DFT results

[r²SCAN on HSE06 geometries] diamond-cubic Ge (Fd-3m), Ru on Ge's site, at the measured lattice, charge -1, spin 1/2, about C3v symmetry, nucleus: Ge with 4 Ge at 2.45 Å, 6.23 Å from the atom with the most spin, mean of 3 alike (remark: sensitive to the k-mesh; rough, as it's sensitive to the k-mesh; the isotropic part lacks core polarization): isotropic ⁷³Ge hyperfine coupling a = -23.7 MHz, axial ⁷³Ge hyperfine coupling b (A∥ = a + 2b) = -0.94 MHz